First-principles data

When V_O near the interface of orthorhombic HfO$_2$ with its (100) face on amorphous SiO$_2$ (at a depth of 5.7 Å in amorphous SiO$_2$ from interface 1, 2-fold coordinated by Si) is calculated with HSE06 hybrid DFT (remark: one site in one model; includes a wider rearrangement of the stack; not converged with the cell's size; this method missed its lab check), the trap level E$_t$(0/-2) referenced to E$_V$ of orthorhombic HfO$_2$ is 5.26 eV, the thermodynamic (0/-2) charge-state transition level below the CB minimum of orthorhombic-phase HfO$_2$ is 0.77 eV, the E$_t$ − E$_v$ (0/-2), a-SiO$_2$ is 5.74 eV and the trap depth below the conduction band of amorphous SiO$_2$, 0/-2 transition is 1.74 eV. When interstitial H near the interface of orthorhombic HfO2(100) on amorphous Al2O3 (1.5 Å into the orthorhombic HfO2 from interface 1, bonded to 1 Hf + 1 O at charge +1, bonded to 2 Hf at charge -1) is calculated with HSE06 hybrid DFT (remark: one site in one model; a metastable level; the H stays a proton, with its electrons on the stack's own atoms; this method missed its lab check), the trap level E$_t$(+1/0) referenced to E$_V$ of orthorhombic HfO$_2$ is 5.46 eV, the thermodynamic (+1/0) charge-state transition level below the CB minimum of orthorhombic-phase HfO$_2$ is 0.57 eV, the E$_t$ − E$_v$ (+1/0), a-Al$_2$O$_3$ is 5.14 eV, the trap depth below the conduction band of amorphous Al$_2$O$_3$, +1/0 transition is 0.30 eV, the trap level E$_t$(0/-1) referenced to E$_V$ of orthorhombic HfO$_2$ is 2.60 eV and the thermodynamic (0/-1) charge-state transition level below the CB minimum of orthorhombic-phase HfO$_2$ is 3.43 eV.